At the transition-state theory on rev-vdW-DF2//r²SCAN+rVV10 level, the reaction HfCp(NMe2)3 → C11H22HfN3* + H* (by C-H scission; HfCp(NMe2)3 = (cyclopentadienyl)tris(dimethylamido)hafnium) at a full inhibitor layer of iodoethane (bound by EtI → C2H4* + I* + ½ H2; 2.5 per nm²) on bare Ru(0001) (1.57 nm² cell, gas at 10 Pa) (remark: not checked against measurements; a product has no bond to the surface, and might desorb; an unconfirmed saddle; assumes that the H is carried off; with estimated vibrations) shows a log10 of the net rate per site in s⁻¹ at 150 °C, ignoring competing reactions of -6.2, a log10 of the net rate per site in s⁻¹ at 250 °C, ignoring competing reactions of -6.4 and a log10 of the net rate per site in s⁻¹ at 350 °C, ignoring competing reactions of -6.4.

According to LAK on r²SCAN geometries, an In atom (bonded to 6 O; 3.75 Å from the defect) at an O vacancy holding one H (charge -1; as H on metal; the missing O was bonded to 3 In and 1 Ga; nearest metals In at 1.6 Å, In at 1.8 Å, In at 2.2 Å, Zn at 3.5 Å and Ga at 3.6 Å) in amorphous InGaZnO4 (a-InGaZnO4) (remark: such values missed their lab check, which had only other elements; a learned potential made the glass; metals trap two of the electrons, and in HSE06 such forms are almost never as stable as charge +1; the sign means little, as η is near 1) has a C_Q(¹¹⁵In) of 90 MHz.

At the PW6B95-D3(BJ)//ωB97X-D3(BJ) level, the gas-phase protolysis Mo(CH2CHCH2)Cp(CO)2 + HCl → MoCpCl(CO)2 + CH3CHCH2 (remark: the same calculation in ωB97M-V missed its lab check on transition metals' reaction enthalpies) shows an enthalpy change of the reaction at 298 K of 17.5 kJ/mol.

At the r²SCAN-D4//ωB97X-D3(BJ) level, gaseous S(OH)(OEt) (name: ethoxo(hydroxo)sulfur) (remark: not checked against measurements) shows an ionization energy without geometry relaxation of 8.61 eV, an adiabatic ionization energy of 8.04 eV, an AEA with rearrangement upon electron attachment of 1.30 eV and a vertical detachment energy of the rearranged anion of 1.96 eV.

At the HSE level, a N interstitial defect in zinc blende boron phosphide (net charge +1 e) (remark: from a small supercell, whose images affect the defect strongly) shows a minimum principal value of the onsite force-constant tensor Φ_ii of the nitrogen atom of 5.2 eV/Å², a middle eigenvalue of the on-site force-constant matrix of N of 36.4 eV/Å² and a N self-force constant along the stiffest principal axis of 49.3 eV/Å².

According to r²SCAN with spin–orbit coupling + Boltzmann transport with a constant mean free path, skutterudite-type NiSb3 (r2SCAN lattice parameters and atomic positions) (remark: the same calculation in r2SCAN missed its lab check) has a Hall carrier concentration n_H at 295 K (from the magnitude of the mean R_H) of 0.800 ×10²² cm⁻³ and a Hall mobility per nm of mean free path at 295 K of 4.35 cm²/(V s).

At the ωB97X-D3(BJ) level, gaseous BH2Me⁺ (doublet, cation of: methylborane) shows a shortest B–H bond length (central atom to ligand) of 1.176 Å, a max. central atom-ligand distance d(B-H) of 1.233 Å, a B–C distance of 1.612 Å, a θ_min(C–B–H) of 91 °, a largest C–B–H bond angle of 133 ° and a θ(H–B–H) of 136 °.

At the HSE06 on r²SCAN geometries level, an In atom (bonded to 4 O; 2.44 Å from the defect) at interstitial H (charge +1; as a hydroxyl; nearest metals Ga at 2.4 Å, In at 2.4 Å, In at 2.7 Å, Zn at 2.8 Å and Zn at 3.0 Å) in amorphous In-Ga-Zn-O (In:Ga:Zn = 2:1:2) (remark: such values missed their lab check, which had only other elements; a learned potential made the glass) shows a C_Q(¹¹⁵In) of 329 MHz.

According to LAK on r²SCAN geometries, an In atom (bonded to 5 O; to 6 O without the defect; 2.69 Å from the defect) at an O vacancy (charge +2; the missing O was bonded to 3 In; nearest metals In at 2.5 Å, In at 2.7 Å, In at 2.8 Å, In at 2.9 Å and In at 3.6 Å) in amorphous In2O3 (remark: such values missed their lab check, which had only other elements; a learned potential made the glass) has a C_Q(¹¹⁵In) of 304 MHz.

At the transition-state theory on r²SCAN+rVV10 with PBEsol's prefactor level, a single Mo adatom on Pt(111) covered by one pseudomorphic Ag layer (remark: not checked against measurements; the slab's magnetism may be an artefact; the added element's arrangement is assumed; only a scale, as the barrier is under 3 kT) shows a hopping rate per path in the easiest direction at 25 °C of 3.2e+11 s⁻¹, a hopping rate per path in the easiest direction at 100 °C of 4.3e+11 s⁻¹, a hopping rate per path in the easiest direction at 250 °C of 5.9e+11 s⁻¹ and a hopping rate per path in the easiest direction at 400 °C of 7.1e+11 s⁻¹.

At the rev-vdW-DF2 level, AlH(CH3)F* dissociation to AlHF* + CH3* on RuAl(100)-Al (remark: this method missed its lab check) shows a reaction barrier measured from the adsorbed reactant of 1.32 eV and a transition-state level on the energy profile, with the gas-phase reactant as zero of -1.03 eV.

At the rev-vdW-DF2//r²SCAN+rVV10 level, the reaction O-H* + HfCl4 → O-HfCl3* + HCl at a full inhibitor layer of ethanol (bound by EtOH + OH* → C2H5O* + H2O; 4.5 per nm²), less one molecule per cell, on hydroxylated (-111) surface of monoclinic ZrO2, with 4.5 bridging OH groups per nm² (1.33 nm² supercell) (remark: not checked against measurements) shows a reaction energy to the fully separated products, referenced to the separated reactants of -1.46 eV.

At the r²SCAN+rVV10 level, the reaction HCOOH → CHO2* + H* on non-crystalline Al2O3 with 7.2 surface OH groups per square nanometer (1.11 nm² supercell) (remark: not checked against measurements; one patch of a glass that a learned potential made; the slab has a lower form) shows an adsorbed-product state energy with respect to the isolated reactants of -1.43 eV.

At the PBEsol + Boltzmann transport with a constant mean free path level, CrB-type strontium monogermanide (crystal structure from r2SCAN, cell edges c, a, b in order of increasing length) (remark: not checked against measurements) shows an orbital contribution to the transverse MR ratio (3-axis avg., B·λ = 100 T·nm) of 1.2 %, an orbital contribution to the transverse MR ratio (3-axis avg., B·λ = 1000 T·nm) of 47 %, a three-axis-averaged longitudinal orbital magnetoresistance at Bλ = 100 T·nm of 0.39 % and a three-axis-averaged longitudinal orbital magnetoresistance at Bλ = 1000 T·nm of 7.0 %.

At the HSE06 (partly with r²SCAN force constants) + T-matrix and Boltzmann transport level, a W interstitial defect in gallium arsenide (GaAs) (charge q = 0, n_def = 1×10²⁰ cm⁻³) (remark: the same calculation in r2SCAN missed its lab check; from a small supercell, whose images affect the defect strongly) shows a lattice thermal conductivity at 300 K with a boundary scattering length of 20 nm of 4.77 W/mK, a lattice thermal conductivity at 300 K with a boundary scattering length of 100 nm of 8.09 W/mK and a lattice thermal conductivity at 300 K with a boundary scattering length of 1000 nm of 12.7 W/mK.

At the r²SCAN+rVV10 level, In-doped wurtzite Al0.75Sc0.25N with In on 4.17% of cation sites (fully relaxed, single Al34Sc12In2N48 SQS) shows an effective coordination number (ECN) of N of 3.8 and a mean bond length around N of 1.937 Å.